compound; space group; case; functional; mean atomic volume [Å3/atom]
In2NP; P-4m2; -; PET-MAD-S 1.6 (machine-learned potential); 20.1
SnSi2O6; No. 15; biaxial ε∥ = -0.5%, (100) plane; rigid-ion Morse (force field); 12.1